{"compound": "aqueous cleavage of the Zn-O bond of Zn(OH)(H2O)2-OZn(OH)(H2O)2 (a cluster model of an oxide of In, Ga, Zn or Sn, such as IGZO or ITO) by HF2⁻ with NH4⁺", "system": "3 further explicit waters, etchant at 1 mol/L, its parts already together, a path on which the metal first binds the new group", "method": "B3LYP-D4/C-PCM", "remark": "this method missed its lab check; the metal has fewer neighbors than in many solids, so may react far more easily than its film; the metal may hold too few waters; ωB97M-V's barriers on metals are below measured ones; forms with a further bridge, which can be much lower, were left out", "ΔG at 25 °C from the lower to the upper of the two points defining the ωB97M-V barrier [kJ/mol]": 70.9}
{"compound": "the aqueous cleavage of the Si-As bond of SiH2(OH)-AsH2 (a cluster model of arsenic-doped silicon) by F⁻ with NH4⁺", "system": "3 further explicit waters, etchant at 1 mol/L, its parts already together, associative path", "method": "B3LYP-D4/C-PCM", "remark": "this method missed its lab check", "ΔG at 25 °C from the lower to the upper of the two points defining the ωB97M-V barrier [kJ/mol]": 48.6}